At the rev-vdW-DF2 level, the reaction SiH2I2* → SiHI2* + H* on Co/Si-terminated CoSi(100) precovered with 1.9 (Cp) per nm² (1.56 nm² cell) (remark: this method missed its lab check on clean surfaces' barriers) shows a reverse activation barrier from the separately adsorbed products of 0.44 eV and an energy of the transition state relative to the gas-phase reactant of -2.09 eV.
At the DD-PBE0 on HSE06 geometries level, Cl on O's site next to F on O's site in alpha-Al2O3 (R-3c) (charge +1, spin 1/2, about C1 symmetry, nucleus: Al with 4 O at 1.77 to 2.01 Å and 1 Cl at 2.18 Å, 2.56 Å from the atom with the most spin) (remark: this charge is never the stable one; the isotropic part lacks core polarization) shows an isotropic ²⁷Al hyperfine coupling a of 495 MHz and an axial ²⁷Al hyperfine coupling b (A∥ = a + 2b) of 25.6 MHz.
According to TASK, a near-interface O_C defect in SiO2/4H-SiC(11-20) (2.5 Å into the 4H-SiC from interface 1) (remark: one site in one model; shallow levels aren't counted) has a stable charge with the Fermi level at the VBM of 4H-SiC of 1 e and a stable charge with the Fermi level at the CBM of 4H-SiC of 0.00 e.
At the HSE06 (relaxed in HSE06) level, interstitial H in amorphous In-Sn-Zn oxide (In:Sn:Zn = 4:1:1) (mean over samples) (remark: a learned potential made the glass; not checked against measurements; the RPA puts such levels lower in energy; some of its traps are shallow in r2SCAN, and may ionise in a larger cell) shows a transition level below conduction band (+1/-1, between each charge's most stable site) of -0.95 eV.